Simulation summary

[r²SCAN] ordered HfAs0.5P0.5 [P6_3/mmc]: highest phonon energy ħω_max = 50 meV
[r²SCAN] LaZr2Pd9 [P4/mmm]: highest phonon energy ħω_max = 27 meV
[r²SCAN] Co2PdTe4 [Fd-3m]: highest phonon energy ħω_max = 31 meV
[r²SCAN] Ru2B3 [P6_3/mmc]: highest phonon energy ħω_max = 94 meV
[r²SCAN] Sc8N5 [R-3m]: highest phonon energy ħω_max = 73 meV
[PBEsol with spin–orbit coupling] La3NiPt2In3 [P-62m]: highest phonon energy ħω_max = 24 meV
[r²SCAN] α-titanium: highest phonon energy ħω_max = 37 meV
[r²SCAN] BaIr2GaAs [I4mm]: highest phonon energy ħω_max = 31 meV
[r²SCAN] BaIr2In9 [P6/mmm]: highest phonon energy ħω_max = 32 meV
[r²SCAN] V3B4 [Immm]: highest phonon energy ħω_max = 110 meV
[r²SCAN] ScMo2AlC2 MAX phase: highest phonon energy ħω_max = 83 meV
[r²SCAN] SrAg2Si2 [I4/mmm]: highest phonon energy ħω_max = 51 meV